We ran r2SCAN on the (110) surface of chalcopyrite MgSiAs2 [I-42d] and found that its adsorption energy of whole H2 in r2SCAN is -0.12 eV.

When the (0001) Ti₃C₂Sb surface [P6₃/mmc, hexagonal] is calculated with r2SCAN, the adsorption energy of whole H2 in r2SCAN is -0.36 eV.

We ran r2SCAN on the (001) VZrN surface [P4/nmm, tetragonal] and found that its adsorption energy of whole H2 in r2SCAN is -0.13 eV.

We ran r2SCAN on the (001) Bi₅La₉O₅ surface [P4/n, tetragonal] and found that its adsorption energy of whole H2 in r2SCAN is -0.09 eV.

When the (100) surface of AgCuHgSnTe4 [I-4] is calculated with r2SCAN, the adsorption energy of whole H2 in r2SCAN is -0.06 eV.

When the (022̄1) Ni₉Mg₂Ca surface [R3̄m, rhombohedral] is calculated with r2SCAN, the adsorption energy of whole H2 in r2SCAN is -0.08 eV.

When the (111) Fe₃W₃C surface [Fd3̄m, cubic] is calculated with r2SCAN, the adsorption energy of whole H2 in r2SCAN is -0.50 eV.

When the (010) Ta₂ZrC₃ surface [Immm, orthorhombic] is calculated with r2SCAN, the adsorption energy of whole H2 in r2SCAN is -0.16 eV.

We ran r2SCAN on the (100) monoclinic zinc diarsenide surface and found that its adsorption energy of whole H2 in r2SCAN is -0.06 eV.

When the (010) InCo₂Tb₂ surface [Cmmm, orthorhombic] is calculated with r2SCAN, the adsorption energy of whole H2 in r2SCAN is -0.09 eV.

When the (001) Cu₉BaSi₄ surface [I4/mcm, tetragonal] is calculated with r2SCAN, the adsorption energy of whole H2 in r2SCAN is -0.06 eV.

We ran r2SCAN on the (110) Bi₂ZnTi₄ surface [I4/mcm, tetragonal] and found that its adsorption energy of whole H2 in r2SCAN is -0.16 eV.

When the (01-18) surface of Zr4BN3 [R-3m] is calculated with r2SCAN, the adsorption energy of whole H2 in r2SCAN is -0.20 eV.

We ran r2SCAN on the (010) NbTi₂C₃ surface [Pnma, orthorhombic] and found that its adsorption energy of whole H2 in r2SCAN is -0.14 eV.

When the (010) SnCdCu₂Se₃S surface [Cm, monoclinic] is calculated with r2SCAN, the adsorption energy of whole H2 in r2SCAN is -0.08 eV.

When the (011̄2) facet of Ca₃TeO₆ (calcium orthotellurate) [R3̄, rhombohedral] is calculated with r2SCAN, the adsorption energy of whole H2 in r2SCAN is -0.24 eV.

When the (101) Al₃Pu₂Si₄ surface [Cmce, orthorhombic] is calculated with r2SCAN, the adsorption energy of whole H2 in r2SCAN is -0.15 eV.

When the (101̄7) Y₄SeS₂ surface [R3̄m, rhombohedral] is calculated with r2SCAN, the adsorption energy of whole H2 in r2SCAN is -0.21 eV.

We ran r2SCAN on the (111) titanium dioxide-II surface and found that its adsorption energy of whole H2 in r2SCAN is -0.16 eV.

When the (010) TiPbO₄ surface [P2/c, monoclinic] is calculated with r2SCAN, the adsorption energy of whole H2 in r2SCAN is -0.09 eV.

When the (102) Al₂ZnGeN₄ surface [I4̄2m, tetragonal] is calculated with r2SCAN, the adsorption energy of whole H2 in r2SCAN is -0.24 eV.

When the (010) Ti₄MgN₅ surface [Immm, orthorhombic] is calculated with r2SCAN, the adsorption energy of whole H2 in r2SCAN is -0.08 eV.

We ran r2SCAN on the (130) surface of AgCdInSe3 [C2221] and found that its adsorption energy of whole H2 in r2SCAN is -0.05 eV.

When the (112̄0) W₅Nb₃ surface [R3m, rhombohedral] is calculated with r2SCAN, the adsorption energy of whole H2 in r2SCAN is -0.34 eV.

We ran r2SCAN on the (021) Ag₃Mg₉Sr surface [C2/m, monoclinic] and found that its adsorption energy of whole H2 in r2SCAN is -0.06 eV.

When the (011̄8) Zr₂Y₂N₃ surface [R3̄m, rhombohedral] is calculated with r2SCAN, the adsorption energy of whole H2 in r2SCAN is -0.11 eV.

We ran r2SCAN on the (110) L21 FeCo₂Si surface and found that its adsorption energy of whole H2 in r2SCAN is -0.15 eV.

We ran r2SCAN on the (101) In₃RbS₅ surface [P2/m, monoclinic] and found that its adsorption energy of whole H2 in r2SCAN is -0.08 eV.

When the (120) orthorhombic VCaO₃ surface is calculated with r2SCAN, the adsorption energy of whole H2 in r2SCAN is -0.11 eV.

When the (010) CdAg₂SiTeS₃ surface [Cm, monoclinic] is calculated with r2SCAN, the adsorption energy of whole H2 in r2SCAN is -0.08 eV.

We ran r2SCAN on the (111) Mg₂Sc₆O surface [Fm3̄m, cubic] and found that its adsorption energy of whole H2 in r2SCAN is -0.21 eV.

We ran r2SCAN on the (001) surface of Sc2BiO [P4/nmm] and found that its adsorption energy of whole H2 in r2SCAN is -0.17 eV.